Calculated properties

gaseous PtHMe(cod)⁻, doublet, anion of: (1,5-cyclooctadiene)hydrido(methyl)platinum by ωB97X-D3(BJ) (remark: the ion is at best metastable) => Hirshfeld-partitioned spin population of the methyl fragment 0.06, Hirshfeld spin population on the 1,5-cyclooctadiene ligand 0.60